| formula | theory | remark | result |
|---|---|---|---|
| an O vacancy holding one H in amorphous InGaZnO4 of low density (5.24 g/cm³) | HSE06 (relaxed in HSE06) | a learned potential made the glass; not checked against measurements | σ of the lowest single-hop energy barrier over sites, metal-bound H → hydroxyl, charge +1 0.28 eV; standard deviation among sites of the lowest barrier to a single H jump between cations, q = +1 0.72 eV |
| V_O in a-In-Ga-O (In:Ga = 1:1) | HISS | a learned potential made the glass; not checked against measurements | SD over sites of the lowest one-hop vacancy diffusion barrier, charge state +2 0.40 eV |